Within DFT (PBEsol), Y4SO5 (P21212) is found to have a max. Γ phonon freq. (computed cell) of 582.7 1/cm. ferroelectric LiNbO₃ (No. 161) was studied in vdW-DF2, where its max. Γ phonon freq. (computed cell) equals 828.0 1/cm. wurtzite Si₀.₅Ge₀.₅ (No. 186) was studied in MACE-MPA-0 (machine-learned potential), where its cell volume per atom equals 21.9 Å3/atom. A F-for-O substitution (FO) (site 2 of 2) in layered Li₂MnO₃ (No. 12) (1/18 substitution) was studied in DFT (r2SCAN), where its total magnetization of the cell equals 1 μB and its largest atomic spin magnetic moment equals 3.163 μB. Ti₆C₅N (No. 164) was studied in DFT (r2SCAN), where its density of states N(E) averaged over approximately E_F ± 0.4 eV equals 0.185 states/eV per atom. Within hybrid DFT (HSE06), a film with its surfaces parallel to the (110) planes of Mg₂Si (thickness ≈ 11 Å) is found to have a VBM depth below vacuum of 4.22 eV. A Si-for-Ge substitution (SiGe) (next to 5 Ge, 3 Nb and 2 Ta) in Ta₂NbGe₆ (No. 21) (4.17% Si doping) was studied in DFT (PBEsol), where its density of states N(E) averaged over approximately E_F ± 0.4 eV equals 0.337 states/eV per atom. ordered Si₀.₅Ge₂.₅N₄ (No. 82) was studied in DFT (PBE), where its G_Hill equals 107.4 GPa, its Young's modulus (Voigt–Reuss–Hill average) equals 271.9 GPa, its c11 equals 275.4 GPa and its c12 equals 151.7 GPa.